{"formula": "intermetallic La₉InSn₂", "sg": "#123", "xc": "r2SCAN", "site-projected magnetic moment of In [μ_B]": -0.04}